Compound, Symmetry, Functional, Largest atomic moment [μB], Magnetisation [T], Size of the spin polarisation at Fermi level [%], Lead of parallel spins over the best other order [meV per magnetic atom]
ZrMoSi, P-62m, DFT (r2SCAN), 0.44, 0.15, 37, 9
trigonal Ti11Li4B6O12, P31m, DFT (r2SCAN), 0.50, 0.00, 0.0, -7